First-principles data

When an O atom (bonded to 1 In, 1 Ga and 1 Zn; 3.28 Å from the defect) at an O vacancy holding one H (charge +1; as H on metal; the missing O was bonded to 2 In, 1 Ga and 1 Zn; nearest metals In at 2.1 Å, Zn at 2.2 Å, Ga at 2.2 Å, In at 2.8 Å and Ga at 3.3 Å) in amorphous InGaZnO4 (cooled at 3 K/ps) is calculated with r2SCAN (remark: such values missed their lab check; a learned potential made the glass; includes a lasting rearrangement of the glass), the ¹⁷O quadrupolar coupling constant C_Q is 4.76 MHz and the quadrupole asymmetry parameter η is 0.29.